Computed values

## Al₂Ga₂InSb₅ [R3m, No. 160], (112̄0) slab, slab thickness = 4.4 Å
DFT (PBE) results
ionization potential: 4.91 eV

## TaYO₄ [P2₁, No. 4], (100) slab, slab thickness = 10.2 Å
HSE06@PBE results
ionization potential: 7.97 eV